Calculated properties

A surface Ru atom (bonded to 9 Ru, and to O of the adsorbate; level with the adsorbate-free surface's top heavy atom; one of 3 alike) beside intact adsorbed Si(OEt)4 on bare Ru(0001) (coverage 0.99 per nm²) was studied in RPBE ΔSCF on r2SCAN+rVV10 geometries (remark: its lab check passed, but had no case like this), where its BE(Ru 3d5/2) relative to the Fermi edge with single-line experimental calibration equals 279.75 eV and its Ru 3d5/2 binding energy shift relative to the substrate peak equals -0.24 eV.